First-principles data

Formula & Case & Functional & Remark & Result \\
\hline
W segregant at the Ta-terminated Ir(111)/WC-type TaN(0001) coincidence interface & 1 solute per 1.02 nm², 16:13 surface unit cell match, twist angle 13.9°, TaN strain 2.7% and 2.7% & r2SCAN & not checked against measurements; an idealized interface, with no sites tried inside the TaN; the host has moments that may be an artifact; the conductor would break within itself first & free-surface segregation energy from a substitutional site in bulk Ir (negative if bound) (solute on the Ir fracture surface) -0.24 eV \\
Ru at the fcc Ir Σ9 (221)[1$\bar{1}$0] symmetric tilt GB & A = 0.89 nm² per solute & r2SCAN & not checked against measurements & free-surface segregation energy from a substitutional site in bulk Ir (negative if bound) (solute at its most stable site on either fracture surface) -0.13 eV \\
Ti at the coherent interface of Ir(111) with Ru(0001) & one solute atom per 0.77 nm², matched at 1:1 surface cells, rotated by 0°, Ru strained by 0.5% and 0.5% & r2SCAN & not checked against measurements; an idealized interface, with no sites tried inside the Ru; the conductor would break within itself first & free-surface segregation energy from a substitutional site in bulk Ir (negative if bound) (solute on the Ir fracture surface) -0.48 eV \\